According to DFT (r2SCAN), a Mo-for-Ti substitution in rutile titania (net spin 0 μB at charge +2 and 1 μB at charge +1) (remark: depends on the cell's size; such energies were too low in their lab check) has a Franck-Condon photoionization energy for electron release from charge +1 of 1.44 eV. At the hybrid DFT (HSE06) level, a F-for-O substitution in hexagonal lanthanum(III) oxide in P3̄m1, #164 (on the O site with 6 La neighbours at a mean 2.73 Å, net spin 0 μB at charge +1 and 1 μB at charge 0) (remark: such energies were too low in their lab check) shows a Franck-Condon photoionization energy for electron release from charge 0 of 1.26 eV. According to DFT (r2SCAN), the complex formed by a substitutional Ge impurity and C in an interstitial position in diamond cubic elemental silicon in Fd3̄m, #227 (net spin 0 μB at charge 0 and 1 μB at charge -1) (remark: such energies were too low in their lab check) has a Franck-Condon photoionization energy for electron release from charge -1 of 0.21 eV, a vertical transition energy for radiative hole capture, initial charge state -1 of 0.56 eV and a vertical excitation energy from the VBM to the defect level, initial charge state 0 of 0.77 eV. According to hybrid DFT (HSE06), the complex formed by a W-for-Hf substitution and H in an interstitial position in monoclinic hafnium dioxide in P2₁/c, #14 (net spin 2 μB at charge -1 and 1 μB at charge -2, in a metastable form at charge -2) (remark: such energies were too low in their lab check) has a Franck-Condon photoionization energy for electron release from charge -2 of 1.36 eV.